First-principles data

α-Al$_2$O$_3$ (surface orientation (1-102), no adsorbates), ordered monolayer of the carboxylic acid C11H5F17O2 (R-COOH → RCOO* + H*, R = 1H,1H,2H,2H-perfluorodecyl, H* on a surface anion) by BEEF-vdW on rev-vdW-DF2 geometries (remark: this kind of calculation missed its lab check) -> molecular areal density of lowest energy per molecule (candidates 2.05, 2.74 and 3.08) 3.08 molecules/nm²
bare Ru(10-10) substrate, ordered monolayer of the carboxylic acid C13H26O2 (R-COOH → RCOO* + ½ H2, R = dodecyl) by BEEF-vdW on rev-vdW-DF2 geometries (remark: this kind of calculation missed its lab check) -> surface density that minimises the energy per molecule, of the two values 3.49 and 4.36 4.36 molecules/nm²
bare Ir(111) substrate, ordered monolayer of the alcohol C4H10O (R-OH → RO* + ½ H2, R = butyl) by rev-vdW-DF2 (remark: this kind of calculation missed its lab check) -> molecular areal density of lowest energy per molecule (candidates 3.93, 4.49 and 5.24) 3.93 molecules/nm²
Si(111):H (1 H per topmost Si), ordered monolayer of the alkene C13H27N (Si-H* + R-CH=CH2 → Si-CH2CH2R*, R = 11-aminoundecyl) by r2SCAN+rVV10 on rev-vdW-DF2 geometries (remark: this kind of calculation missed its lab check) -> molecular areal density of lowest energy per molecule (candidates 3.13, 3.91 and 5.21) 3.91 molecules/nm²
bare Al(111), ordered monolayer of the phosphonic acid C10H6F17O3P (R-PO(OH)2 → RPO3H* + ½ H2, R = 1H,1H,2H,2H-perfluorodecyl) by r2SCAN+rVV10 on rev-vdW-DF2 geometries (remark: this kind of calculation missed its lab check) -> molecular areal density of lowest energy per molecule (candidates 2.42, 2.9 and 3.63) 3.63 molecules/nm²
bare Pt(111) substrate, ordered monolayer of the sulfonic acid C6H6O3S (R-SO3H → RSO3* + ½ H2, R = phenyl) by r2SCAN+rVV10 on rev-vdW-DF2 geometries (remark: this kind of calculation missed its lab check; at one density or more, includes a rearrangement of the surface) -> molecular areal density of lowest energy per molecule (candidates 3.75, 4.28 and 5) 5.00 molecules/nm²
bare Au(111) substrate, ordered monolayer of the carboxylic acid C7H5F9O2 (R-COOH → RCOO* + ½ H2, R = 1H,1H,2H,2H-perfluorohexyl) by optB88-vdW on rev-vdW-DF2 geometries (remark: this kind of calculation missed its lab check; without the herringbone reconstruction) -> molecular areal density of lowest energy per molecule (candidates 2.29, 2.75 and 3.43) 2.29 molecules/nm²
pristine (110) surface of rutile GeO$_2$, ordered monolayer of the amine C18H39N (R-NH2 → RNH2*, R = octadecyl) by BEEF-vdW on rev-vdW-DF2 geometries (remark: this kind of calculation missed its lab check; sensitive to the slab's thickness; at one density or more, not every molecule is bonded to the surface) -> molecular areal density of lowest energy per molecule (candidates 2.8, 3.74 and 4.2) 2.80 molecules/nm²